DFT results

Task: estimate the scalar-relativistic PBE0 result for a single gas-phase pair of neutral Ca and Os atoms (zero of energy at infinitely separated atoms, lowest electronic state obtained) (remark: not checked against measurements).
Answer: V(r = 0.3 Å) 8647.3 eV, V(r = 0.35 Å) 5786.4 eV, V(r = 0.4 Å) 3977.4 eV, V(r = 0.45 Å) 2791.3 eV, V(r = 0.5 Å) 2007.9 eV and V(r = 0.6 Å) 1110.0 eV

Task: estimate the scalar-relativistic PBE0 result for a single gas-phase pair of neutral F and Cu atoms (zero of energy at infinitely separated atoms, lowest electronic state obtained) (remark: not checked against measurements).
Answer: V(r = 0.45 Å) 688.5 eV, V(r = 0.5 Å) 490.8 eV, V(r = 0.6 Å) 265.8 eV, V(r = 0.7 Å) 153.2 eV, V(r = 0.8 Å) 90.87 eV and V(r = 0.9 Å) 53.19 eV